First-principles data

HSE06 on r2SCAN geometries gives an H atom (neighbours Zn at 1.75 Å (which has 3 O), In at 2.10 Å (5 O); nearest O at 2.62 and 2.79 Å) at interstitial H (charge -1; as H on metal; nearest metals Zn at 1.7 Å, In at 2.1 Å, Zn at 2.9 Å, Ga at 3.0 Å and In at 3.2 Å) in amorphous InGaZnO$_4$ (remark: such values missed their lab check, which had only other elements; a learned potential made the glass; usually not the lowest form at this charge; includes a lasting rearrangement of the glass; the sign means little, as η is near 1) a quadrupole coupling C_Q of ²H of 0.029 MHz and a field-gradient asymmetry η of 0.88.